{"compound": "W2RuPt9", "space_group": "P4/mmm, no. 123", "method": "hybrid DFT (HSE06)", "remark": "without LO-TO splitting", "top zone-centre optical mode [cm-1]": 185}
{"compound": "KSiN5O2", "space_group": "P2_1/c, no. 14", "method": "DFT-PBEsol", "remark": "without LO-TO splitting", "top zone-centre optical mode [cm-1]": 1463}
{"compound": "NdSb2O4Cl", "space_group": "P4/mmm, no. 123", "method": "MACE-MPA-0 (machine-learned potential)", "remark": "without LO-TO splitting", "top zone-centre optical mode [cm-1]": 526}
{"compound": "Ni4AgGa", "space_group": "Cmmm, no. 65", "method": "hybrid DFT (HSE06)", "remark": "without LO-TO splitting", "top zone-centre optical mode [cm-1]": 248}